Compound; System; Theory; Remark; Result
H/Ge(100)-(2×1) at 1 ML coverage (one H on each dimerized Ge); "band of the C-H stretch of CH3 bonded to N (the higher in wavenumber of 2 such; 2 modes per cell) at the reacting site after the step Ge-H* + SiMe3(NMe2) → Ge-NMe2* + SiHMe3, 1.3 nm² surface cell"; r2SCAN+rVV10; the product may have lower forms; "mean internuclear distance r of the bonds taking part in the stretch 1.097 Å; k∥ (Cartesian, interatomic, along the bond) 28.5 eV/Å²"
4H-carborundum; phosphorus–nitrogen complex (P(Si)–N(i)), 4H polytype, charge +1, spin 1/2, on the quasi-cubic site of Si, about C1 symmetry, nucleus: C with 1 N at 1.36 Å, 1 P at 1.73 Å and 1 Si at 1.82 Å, with the most spin; DD-PBE0 on HSE06 geometries; -; "carbon-13 contact hyperfine coupling 64.0 MHz; axial component b of the carbon-13 hyperfine tensor (A∥ = a + 2b) 64.0 MHz; site spin magnetisation (Voronoi-cell integration) 0.639 electrons"
initially bare bixbyite In2O3(111), after adsorbing 10.1 HBr per nm²; 1.78 nm² cell; r2SCAN+rVV10; a rebuilt layer, which a real surface needn't reach; shift of the vacuum level from the unmodified surface, relative to the potential deep in the slab 1.67 eV
surface reaction CH3CH(CH2)NCHCNC(CH2)CH2* + O* ⟶ CH3CH(CH)NCHCNC(CH2)CH2* + OH* on the Ni(111) slab; -; r2SCAN+rVV10//rev-vdW-DF2; "not checked against measurements; its magnetic state may differ from rev-vdW-DF2's"; ΔE of reaction with adsorbates at infinite separation -0.09 eV
pristine W(110); "tetrakis(dimethylamido)hafnium adsorbed on a full inhibitor layer of methanethiol (bound by MeSH → CH3S* + ½ H2; 8.1 per nm²), less one molecule per cell,, surface cell area 1.48 nm²"; transition-state theory on rev-vdW-DF2//r2SCAN+rVV10; "not checked against measurements; the reference layer relaxed to a lower form; with estimated vibrations"; lg(k_des/s⁻¹), molecular desorption, T = 150 °C 12.5
bond scission in SiH2N(C(CH3)(NCH(CH3)2))(CH(CH3)2)* giving iPr-amd* + SiH2* on CoSi2(110) with mixed Co/Si termination; iPr-amd: N,N'-diisopropylacetamidinate; rev-vdW-DF2; the barrier may be too low, as DFT didn't follow the whole path; "N-Si bond length in the transition state (breaking bond) 2.25 Å; TS imaginary mode frequency with a frozen slab (absolute value) 121 cm^-1; net Bader charge of the adsorbate at the transition state -0.43 e; ZPE difference between transition state and initial state -0.04 eV"
amorphous form of Ga2O3; Ga atom (bonded to 4 O at 1.83 to 1.90 Å) (the lower in coupling of 2 such), non-defective cell, melt-quench realization 1; r2SCAN; "such values missed their lab check; a learned potential made the glass"; "⁷¹Ga quadrupolar coupling constant C_Q -25.5 MHz; electric-field-gradient (EFG) asymmetry η 0.32"
MgCp2 adsorbed on bare RuAl(110); coverage 1.00 per nm², reacted: split into MgC5H5 (on Al and Ru) and C5H5 (on Ru), 5 Mg-C bonds opened; rev-vdW-DF2; "the same calculation in r2SCAN+rVV10 missed its lab check; other products may be lower"; reaction energy for chemisorption from the gas, with reaction at the surface (negative = exothermic) -2.70 eV